DFT results

Calculations on K16Na16SiO3(TeO3)15 [P3] with r²SCAN yield a ΔEf of -1.6 eV atom⁻¹. With r2SCAN+U, we obtain for lead hafnium titanium oxide (Pb2HfTiO6) [I4mm] a mass loss as O2 in the first decomposition step of 2.2 %. With r2SCAN+rVV10, we obtain for InSI [Pmmn] a net magnetization of 0.0 Bohr magnetons per atom. With r²SCAN, we obtain for intermetallic Sr2Ni [Pnma] a modulus of rigidity (G) of 10 GPa and an elastic modulus (E) of 25 GPa.